Calculated properties

## La₂Pd₄Pt₂P [I4/mmm, No. 139]
r2SCAN meta-GGA results
unscreened plasma energy of free electrons: 4.13 eV
least unscreened plasma energy over polarisations: 2.81 eV
lowest plasmon: 10.96 eV
sunlight absorbed by an opaque piece: 47 %
daylight through a 10 nm film: 35 %
width of hyperbolic range: 0.00 eV

## Ca₂Rh₅GaSi₂ [P4/mbm, No. 127]
r2SCAN meta-GGA results
unscreened plasma energy of free electrons: 2.92 eV
least unscreened plasma energy over polarisations: 2.56 eV
lowest plasmon: 13.11 eV
sunlight absorbed by an opaque piece: 47 %
daylight through a 10 nm film: 28 %
width of hyperbolic range: 0.00 eV

## La2Ru2Zn2C [C2/m]
r2SCAN meta-GGA results
unscreened plasma energy of free electrons: 3.37 eV
least unscreened plasma energy over polarisations: 2.56 eV
lowest plasmon: 12.61 eV
sunlight absorbed by an opaque piece: 43 %
daylight through a 10 nm film: 22 %
width of hyperbolic range: 0.00 eV

## CoBe₅ [F-43m, No. 216]
r2SCAN meta-GGA results
unscreened plasma energy of free electrons: 4.96 eV
lowest plasmon: 21.07 eV
sunlight absorbed by an opaque piece: 48 %
daylight through a 10 nm film: 25 %
mean interband ε2 from 800 to 2500 nm: 16

## MgTiRhZn [F-43m, No. 216]
r2SCAN meta-GGA results
unscreened plasma energy of free electrons: 4.16 eV
lowest plasmon: 14.10 eV
plasmonic quality −ε1/ε2 at 633 nm: 0.01
sunlight absorbed by an opaque piece: 43 %
daylight through a 10 nm film: 22 %
mean interband ε2 from 800 to 2500 nm: 29

## Ni4Al3Si [P4/mmm]
r2SCAN meta-GGA results
unscreened plasma energy of free electrons: 6.52 eV
least unscreened plasma energy over polarisations: 6.00 eV
lowest plasmon: 18.92 eV
sunlight absorbed by an opaque piece: 39 %
daylight through a 10 nm film: 33 %
width of hyperbolic range: 0.00 eV

## La3Ni2As2N3 [I4/mmm]
r2SCAN meta-GGA results
unscreened plasma energy of free electrons: 3.00 eV
least unscreened plasma energy over polarisations: 1.13 eV
lowest plasmon: 12.83 eV
sunlight absorbed by an opaque piece: 63 %
daylight through a 10 nm film: 45 %
width of hyperbolic range: 0.21 eV

## LaCo₃Cu₂ [P6/mmm, No. 191]
r2SCAN meta-GGA results
unscreened plasma energy of free electrons: 2.84 eV
least unscreened plasma energy over polarisations: 2.60 eV
lowest plasmon: 10.27 eV
sunlight absorbed by an opaque piece: 42 %
daylight through a 10 nm film: 17 %
width of hyperbolic range: 0.00 eV

## Sc₂MgIr [P4/mmm, No. 123]
r2SCAN meta-GGA results
unscreened plasma energy of free electrons: 3.88 eV
least unscreened plasma energy over polarisations: 2.78 eV
lowest plasmon: 11.80 eV
plasmonic quality −ε1/ε2 at 633 nm: 0.16
sunlight absorbed by an opaque piece: 44 %
daylight through a 10 nm film: 33 %

## K3Au5Tl [Imma]
r2SCAN meta-GGA results
unscreened plasma energy of free electrons: 2.56 eV
least unscreened plasma energy over polarisations: 2.05 eV
plasmonic quality −ε1/ε2 at 633 nm: 0.17
sunlight absorbed by an opaque piece: 46 %
daylight through a 10 nm film: 32 %
width of hyperbolic range: 0.00 eV

## Ag₄Zn₅Sn [Immm, No. 71]
r2SCAN meta-GGA results
unscreened plasma energy of free electrons: 7.16 eV
least unscreened plasma energy over polarisations: 7.10 eV
lowest plasmon: 10.75 eV
plasmonic quality −ε1/ε2 at 633 nm: 1.4
sunlight absorbed by an opaque piece: 23 %
daylight through a 10 nm film: 31 %

## ScNiAuZn [F-43m, No. 216]
r2SCAN meta-GGA results
unscreened plasma energy of free electrons: 6.07 eV
lowest plasmon: 13.55 eV
plasmonic quality −ε1/ε2 at 633 nm: 0.56
sunlight absorbed by an opaque piece: 33 %
daylight through a 10 nm film: 38 %
mean interband ε2 from 800 to 2500 nm: 37

## Y3Pd7As4 [C2/m]
r2SCAN meta-GGA results
unscreened plasma energy of free electrons: 2.58 eV
least unscreened plasma energy over polarisations: 2.12 eV
lowest plasmon: 14.27 eV
sunlight absorbed by an opaque piece: 50 %
daylight through a 10 nm film: 30 %
width of hyperbolic range: 0.00 eV

## Ca₂AuZn₂ [C2/m, No. 12]
r2SCAN meta-GGA results
unscreened plasma energy of free electrons: 3.81 eV
least unscreened plasma energy over polarisations: 2.76 eV
lowest plasmon: 11.13 eV
plasmonic quality −ε1/ε2 at 633 nm: 0.92
sunlight absorbed by an opaque piece: 30 %
daylight through a 10 nm film: 38 %

## Rb₃Ag₂HgCl₉ [P-3m1, No. 164]
r2SCAN+rVV10 results
unscreened plasma energy of free electrons: 2.23 eV
least unscreened plasma energy over polarisations: 2.18 eV
lowest plasmon: 1.84 eV
width of clear window above plasmon: 1.59 eV
sunlight absorbed by an opaque piece: 65 %
daylight through a 10 nm film: 94 %

## Sc3PdGa3Si2 [P-62m]
r2SCAN meta-GGA results
unscreened plasma energy of free electrons: 3.14 eV
least unscreened plasma energy over polarisations: 2.62 eV
lowest plasmon: 15.31 eV
sunlight absorbed by an opaque piece: 47 %
daylight through a 10 nm film: 20 %
width of hyperbolic range: 0.00 eV

## tantalum dihydride (TaH₂) [Fm-3m, No. 225]
r2SCAN meta-GGA results
unscreened plasma energy of free electrons: 6.49 eV
lowest plasmon: 9.12 eV
plasmonic quality −ε1/ε2 at 633 nm: 0.13
sunlight absorbed by an opaque piece: 41 %
daylight through a 10 nm film: 33 %
mean interband ε2 from 800 to 2500 nm: 17

## HfNi₂B₂ [I4/mmm, No. 139]
r2SCAN meta-GGA results
unscreened plasma energy of free electrons: 4.95 eV
least unscreened plasma energy over polarisations: 3.87 eV
lowest plasmon: 20.45 eV
plasmonic quality −ε1/ε2 at 633 nm: 0.35
sunlight absorbed by an opaque piece: 36 %
daylight through a 10 nm film: 29 %

## Ni₂SnBi [Pmmn, No. 59]
r2SCAN meta-GGA results
unscreened plasma energy of free electrons: 5.47 eV
least unscreened plasma energy over polarisations: 4.47 eV
lowest plasmon: 15.42 eV
plasmonic quality −ε1/ε2 at 633 nm: 0.36
sunlight absorbed by an opaque piece: 35 %
daylight through a 10 nm film: 28 %

## La₄Au₂N [I4/mmm, No. 139]
r2SCAN meta-GGA results
unscreened plasma energy of free electrons: 3.01 eV
least unscreened plasma energy over polarisations: 1.43 eV
lowest plasmon: 11.25 eV
plasmonic quality −ε1/ε2 at 633 nm: 0.11
sunlight absorbed by an opaque piece: 47 %
daylight through a 10 nm film: 35 %

## Au₆GaBi [P4/mmm, No. 123]
r2SCAN meta-GGA results
unscreened plasma energy of free electrons: 5.17 eV
least unscreened plasma energy over polarisations: 5.04 eV
lowest plasmon: 10.02 eV
plasmonic quality −ε1/ε2 at 633 nm: 0.85
sunlight absorbed by an opaque piece: 29 %
daylight through a 10 nm film: 24 %

## WPd₁₂Ga₃ [P4/mmm, No. 123]
r2SCAN meta-GGA results
unscreened plasma energy of free electrons: 2.67 eV
least unscreened plasma energy over polarisations: 1.70 eV
plasmonic quality −ε1/ε2 at 633 nm: 0.17
sunlight absorbed by an opaque piece: 37 %
daylight through a 10 nm film: 15 %
width of hyperbolic range: 0.00 eV

## MgNi₂Si [P6₃/mmc, No. 194]
r2SCAN meta-GGA results
unscreened plasma energy of free electrons: 6.07 eV
least unscreened plasma energy over polarisations: 5.09 eV
lowest plasmon: 17.94 eV
plasmonic quality −ε1/ε2 at 633 nm: 0.40
sunlight absorbed by an opaque piece: 38 %
daylight through a 10 nm film: 33 %

## KYbS₂ [R-3m, No. 166]
r2SCAN meta-GGA results
unscreened plasma energy of free electrons: 0.71 eV
lowest plasmon: 12.75 eV
sunlight absorbed by an opaque piece: 85 %
daylight through a 10 nm film: 91 %
mean interband ε2 from 800 to 2500 nm: 2.2